Simulation summary

SiH3I adsorbed on Si-terminated Mo3Si(110) / rev-vdW-DF2 (remark: some starts fell apart, so it may be short-lived) / change in zero-point vibrational energy (ZPVE) upon adsorption 0 eV / q$_{Bader}$(ads) -0.43 e / ΔΦ upon adsorption (1 adsorbate per 1.35 nm²) 0.10 eV / highest harmonic vibrational frequency of the adsorbate 2141 cm^-1
surface-bound CH$_3$Cl on aluminum-terminated RuAl(100) / rev-vdW-DF2 / change in zero-point vibrational energy (ZPVE) upon adsorption 0.02 eV / q$_{Bader}$(ads) -0.11 e / ΔΦ upon adsorption (1 adsorbate per 1.07 nm²) -0.51 eV / highest harmonic vibrational frequency of the adsorbate 3081 cm^-1